{"formula": "HfNi4As2", "sg": "P42/mnm, No. 136", "xc": "DFT-r2SCAN", "remark": "the magnetic order is undecided", "largest site-resolved magnetic moment [Bohr magnetons]": 0.09, "volume magnetization μ_0M [T]": 0.05, "Fermi-level spin polarization magnitude [%]": 4, "lowest energy among non-FM spin configurations, referenced to FM [meV per magnetic atom]": 0.0}
{"formula": "AuIrF8", "sg": "C2, No. 5", "xc": "DFT-r2SCAN", "largest site-resolved magnetic moment [Bohr magnetons]": 0.85, "volume magnetization μ_0M [T]": 0.00, "lowest energy among non-FM spin configurations, referenced to FM [meV per magnetic atom]": -1}
{"formula": "elpasolite Cs2KVF6", "xc": "DFT-r2SCAN", "remark": "the magnetic order is undecided", "largest site-resolved magnetic moment [Bohr magnetons]": 1.52, "volume magnetization μ_0M [T]": 0.13, "lowest energy among non-FM spin configurations, referenced to FM [meV per magnetic atom]": 0.0}
{"formula": "SrCoIr", "sg": "Imma, No. 74", "xc": "DFT-r2SCAN", "largest site-resolved magnetic moment [Bohr magnetons]": 1.86, "volume magnetization μ_0M [T]": 0.00, "Fermi-level spin polarization magnitude [%]": 0.0, "lowest energy among non-FM spin configurations, referenced to FM [meV per magnetic atom]": -23}